{"compound": "orthorhombic FeAl₃Si₂ (110) deposited on orthorhombic Si₂N₂O (010)", "method": "r²SCAN+rVV10", "minimum interfacial distance [Å]": 1.86, "interface dipole Δ [eV]": -0.694}
{"compound": "In₀.₃₁₂₅Ga₀.₆₈₇₅As₀.₁₈₇₅Sb₀.₈₁₂₅/In₀.₃₁₂₅Al₀.₆₈₇₅As₀.₆₂₅Sb₀.₃₇₅ heterostructure, coherently strained to (001)-oriented GaSb", "method": "HSE06+SOC", "band offset CBM(In₀.₃₁₂₅Al₀.₆₈₇₅As₀.₆₂₅Sb₀.₃₇₅) − CBM(In₀.₃₁₂₅Ga₀.₆₈₇₅As₀.₁₈₇₅Sb₀.₈₁₂₅) [eV]": 0.388, "band offset VBM(In₀.₃₁₂₅Ga₀.₆₈₇₅As₀.₁₈₇₅Sb₀.₈₁₂₅) − VBM(In₀.₃₁₂₅Al₀.₆₈₇₅As₀.₆₂₅Sb₀.₃₇₅) [eV]": 0.502, "calculated bandgap of In₀.₃₁₂₅Ga₀.₆₈₇₅As₀.₁₈₇₅Sb₀.₈₁₂₅ [eV]": 0.292, "calculated bandgap of In₀.₃₁₂₅Al₀.₆₈₇₅As₀.₆₂₅Sb₀.₃₇₅ [eV]": 1.18}
{"compound": "MgTi₃N", "space_group": "Pm3̄m", "method": "r²SCAN", "formation energy [eV atom⁻¹]": -0.78}
{"compound": "Ir on InAs(001)", "method": "r²SCAN with HSE06 band edges", "remark": "this method failed a lab check: a barrier's change between two contacts on one III–V crystal; this method failed a lab check: a barrier's change between two nitrides or other such compounds on Si or Ge", "Schottky barrier height for electrons [eV]": -0.143, "Schottky barrier height for holes [eV]": 0.393}
{"compound": "orthorhombic V₃B₄ (001) deposited on cubic CdF₂ (110)", "method": "r²SCAN+rVV10", "remark": "this method failed a lab check: work of separation", "work of interfacial separation [J m-2]": 2.55}
{"compound": "B1 KF (100)/tetragonal CuInSe₂ (103) heterostructure", "method": "r²SCAN+rVV10 with HSE06 band edges", "band offset VBM(KF) − VBM(CuInSe₂) [eV]": -3.12, "band offset CBM(KF) − CBM(CuInSe₂) [eV]": 4.54}
{"compound": "tetragonal Th₂N₂Te (102) with an orthorhombic Ru₄Si₃ (001) overlayer", "method": "r²SCAN+rVV10 with HSE06 band edges", "remark": "this method failed a lab check: a barrier's change between two metals on one substrate", "Schottky barrier height for electrons [eV]": 1.36, "Schottky barrier height for holes [eV]": 0.690}
{"compound": "In₀.₁₂₅Ga₀.₈₇₅As₀.₆₈₇₅P₀.₃₁₂₅/In₀.₅Al₀.₅P heterostructure, coherently strained to (001)-oriented GaAs", "method": "HSE06+SOC", "band offset CBM(In₀.₅Al₀.₅P) − CBM(In₀.₁₂₅Ga₀.₈₇₅As₀.₆₈₇₅P₀.₃₁₂₅) [eV]": 0.111, "band offset VBM(In₀.₁₂₅Ga₀.₈₇₅As₀.₆₈₇₅P₀.₃₁₂₅) − VBM(In₀.₅Al₀.₅P) [eV]": 0.649, "calculated bandgap of In₀.₁₂₅Ga₀.₈₇₅As₀.₆₈₇₅P₀.₃₁₂₅ [eV]": 1.44, "calculated bandgap of In₀.₅Al₀.₅P [eV]": 2.20}
{"compound": "trigonal MgO₂H₂ (0001)/cubic Mg₂Sn (111) heterostructure", "method": "r²SCAN+rVV10 with HSE06 band edges", "band offset VBM(MgO₂H₂) − VBM(Mg₂Sn) [eV]": -5.21, "band offset CBM(MgO₂H₂) − CBM(Mg₂Sn) [eV]": 1.29}
{"compound": "Ima2 Ba2In2O5(100) on I4/mmm Ba2SnO4(001)", "method": "r²SCAN+rVV10 with HSE06 band edges", "band offset VBM(Ba₂In₂O₅) − VBM(Ba₂SnO₄) [eV]": 2.26, "band offset CBM(Ba₂In₂O₅) − CBM(Ba₂SnO₄) [eV]": 0.0164}
{"compound": "B1 MgO (100)/tetragonal AlGaAs₂ (100) [zincblende (110)] heterostructure", "method": "r²SCAN+rVV10 with HSE06 band edges", "band offset VBM(MgO) − VBM(AlGaAs₂) [eV]": -3.15, "band offset CBM(MgO) − CBM(AlGaAs₂) [eV]": 1.79}
{"compound": "hexagonal ZnO (0001)B/α-Li₂O (111) heterostructure, fit 2", "method": "r²SCAN+rVV10 with HSE06 band edges", "band offset VBM(ZnO) − VBM(Li₂O) [eV]": -1.14, "band offset CBM(ZnO) − CBM(Li₂O) [eV]": -5.29}
{"compound": "Sr2Cd2SbAsF2", "space_group": "P4mm", "method": "HSE06", "p-type Fermi surface complexity factor calculated with the HSE06 hybrid functional": 3.9, "minimum effective mass of holes over all directions at the HSE06 level [m0]": 0.30, "smallest HSE06-calculated vertical energy distance from the hole band to the next band near the VB edge [eV]": 0.28, "assured hole complexity factor calculated with the HSE06 hybrid functional": 3.4, "assured hole density-of-states effective mass (HSE06) [m0]": 0.98}
{"compound": "cubic BaSnO₃ (100) deposited on cubic NaBr (100)", "method": "r²SCAN+rVV10", "work of interfacial separation [J m-2]": 1.17, "minimum interfacial distance [Å]": 2.66, "interface dipole Δ [eV]": -0.890}
{"compound": "In₀.₃₁₂₅Ga₀.₆₈₇₅As/In₀.₆₈₇₅Al₀.₃₁₂₅P heterostructure, coherently strained to (001)-oriented In₀.₂₅Ga₀.₇₅As", "method": "HSE06+SOC", "band offset CBM(In₀.₆₈₇₅Al₀.₃₁₂₅P) − CBM(In₀.₃₁₂₅Ga₀.₆₈₇₅As) [eV]": 0.643, "band offset VBM(In₀.₃₁₂₅Ga₀.₆₈₇₅As) − VBM(In₀.₆₈₇₅Al₀.₃₁₂₅P) [eV]": 0.637, "calculated bandgap of In₀.₃₁₂₅Ga₀.₆₈₇₅As [eV]": 0.809, "calculated bandgap of In₀.₆₈₇₅Al₀.₃₁₂₅P [eV]": 2.09}
{"compound": "cubic BaF₂ (111) deposited on rhombohedral Fe₂O₃ (0001)", "method": "r²SCAN+rVV10", "work of interfacial separation [J m-2]": 0.799, "minimum interfacial distance [Å]": 1.99, "interface dipole Δ [eV]": -0.292}
{"compound": "B1 KF (100) with a fcc Cu (100) overlayer", "method": "r²SCAN+rVV10 with HSE06 band edges", "remark": "this method failed a lab check: a barrier's change between two metals on one substrate", "Schottky barrier height for electrons [eV]": 3.77, "Schottky barrier height for holes [eV]": 4.63}
{"compound": "Heusler Co₂ZrAl", "method": "r²SCAN", "bulk elastic modulus [GPa]": 150}
{"compound": "α-In₂Se₃ monolayer (tetrahedral In down) supported on Mo (110)", "method": "r²SCAN+rVV10 with HSE06 band edges", "remark": "the sheet didn't stay whole; this method failed a lab check: a barrier's change between two contacts, against spectra", "Schottky barrier height for electrons [eV]": 0.662, "Schottky barrier height for holes [eV]": 0.876}
{"compound": "cubic Laves phase NdMg₂ (111) deposited on cubic BAs (111)A, fit 3", "method": "r²SCAN+rVV10", "remark": "this method failed a lab check: work of separation", "work of interfacial separation [J m-2]": 2.90}
{"compound": "TaVC", "space_group": "P3m1", "method": "r²SCAN", "formation energy [eV atom⁻¹]": -0.58}
{"compound": "PbTiO₃/CaSnO₃ heterostructure, coherently strained to (001)-oriented PbTiO₃", "method": "a dielectric-dependent hybrid+SOC", "remark": "this method failed a lab check: barrier for electrons", "band offset CBM(CaSnO₃) − CBM(PbTiO₃) [eV]": 0.809}
{"compound": "P4/nmm WO3(001) on Pbcm TlF(100)", "method": "r²SCAN+rVV10", "work of interfacial separation [J m-2]": 0.245, "minimum interfacial distance [Å]": 2.88, "interface dipole Δ [eV]": 0.606}
{"compound": "α-Ga (100) deposited on cubic InAs (111)A, fit 2", "method": "r²SCAN+rVV10", "minimum interfacial distance [Å]": 2.46, "interface dipole Δ [eV]": -0.348}